Computed values

## ordered LaSe0.5S1.5 (space group Imm2, No. 44)
r2SCAN results
E_f: -2.11 eV atom⁻¹

## ordered ZnS0.5Te0.5 (space group P3m1, No. 156), uniaxial [0001] strain of -1.5%
PET-OMat-S (machine-learned potential) results
average volume per atom: 24.6 Å³ per atom